Simulation summary

Within r2SCAN, YbZnGe (P63mc) is found to have a density of 8.66 g/cm³, an energy above the convex hull of competing phases of -42 meV atom⁻¹, a cohesion energy of 3.11 eV/atom and an electronic DOS g(E_F) of 0.29 per eV per atom.